{"compound": "α-cristobalite SiO2 (101) with silanol number α_OH = 4.9 nm⁻² (single silanols)", "system": "C atom (in C6H17HfN2Se; bonded to 3 H and C; one of 2 alike) of the adsorbed product of the step O-Hf(NEtMe)3* + H2Se → O-Hf(NEtMe)2(SeH)* + HNEtMe (earlier: Hf(NEtMe)4 binds at O-H and loses NEtMe as HNEtMe), coverage = 0.61/nm2", "method": "r2SCAN ΔSCF on r2SCAN+rVV10 geometries", "remark": "its lab check passed, but had no case like this; the product may have lower forms", "carbon 1s ionisation energy referred to the adsorbate-free surface's vacuum level after calibration against a single measured line [eV]": 289.69}
{"compound": "bare alpha-Al2O3 (0001)", "system": "C atom (bonded to 3 H and N; one of 8 alike) of intact adsorbed Zr(NMe2)4, coverage = 0.73/nm2", "method": "PBEsol ΔSCF on r2SCAN+rVV10 geometries", "remark": "its lab check passed, but had no case like this", "carbon 1s ionisation energy referred to the adsorbate-free surface's vacuum level after calibration against a single measured line [eV]": 290.64}
{"compound": "bare Ru(0001)", "system": "C atom (bonded to 3 H and Si; one of 3 alike) of intact adsorbed SiMe3(OEt), coverage 0.99 per nm²", "method": "r2SCAN ΔSCF on r2SCAN+rVV10 geometries", "remark": "its lab check passed, but had no case like this; at best metastable, as a reacted form is lower; the hole is probably overscreened in this small cell; a charge-transfer final state, so the main line may lie higher", "C 1s BE (vs. E_F, one-point calibration to experiment) [eV]": 285.17}
{"compound": "bare Mo(110)", "system": "C atom (bonded to 3 F and C; C-F 1.34 to 1.36 Å, C-C 1.51 Å) of intact adsorbed hexafluoroacetylacetone (enol), coverage 0.89 per nm²", "method": "r2SCAN ΔSCF on r2SCAN+rVV10 geometries", "remark": "its lab check passed, but had no case like this", "C 1s BE (vs. E_F, one-point calibration to experiment) [eV]": 291.58}
{"compound": "a-HfO2 functionalized with OH at 6.7 groups/nm²", "system": "C atom (in CO2; bonded to 2 O, and to O of the surface) of reacted CO2 (turned into CHO3 (with OH from the slab, on Hf)), coverage = 0.84/nm2", "method": "r2SCAN ΔSCF on r2SCAN+rVV10 geometries", "remark": "its lab check passed, but had no case like this; one small patch, and a learned potential made the glass; other products may be lower; less sure, as electrons probably drifted into a level that the hole pulls down", "carbon 1s ionisation energy referred to the adsorbate-free surface's vacuum level after calibration against a single measured line [eV]": 294.15}